r²SCAN+SOC predicts that Nb$_{2}$PtRh$_{5}$ (P4/mmm) (dopants on mutually distant sites) has a pair interaction energy (negative = attractive) of 0.097 eV.
r²SCAN+SOC gives LaAuAs (P3m1) an electronic DOS in a window of about ±0.4 eV centered on the Fermi energy of 0.487 states/eV per atom.